DFT results

Q: What does LDA give for a 2D slab of NbSSe (Pm, #6) (1L)?
A: The WF is 6.1 eV.